Computed values

Task: estimate the r²SCAN+SOC result for K2BeGeCl6 (space group R3).
Answer: mh* (harmonic average over directions) 5.878 m_0

Q: What does PBEsol give for Hg3PbS4 (space group P-43m, No. 215)?
A: The mh* (harmonic average over directions) is 1.384 m_0, the shear modulus (VRH average) is 7.08 GPa, the E_Hill is 20.32 GPa, the highest Γ-point phonon frequency of the simulation cell is 263.8 cm-1, the νH is 0.436 and the speed of sound (longitudinal, polycrystalline) is 2.974 km/s.

Task: estimate the r²SCAN result for CsAg2Cl3 (space group Immm, No. 71).
Answer: mh* (harmonic average over directions) 1.061 m_0

Task: estimate the r²SCAN result for MgCd2Zn3O6 (space group P3m1, No. 156).
Answer: mh* (harmonic average over directions) 0.581 m_0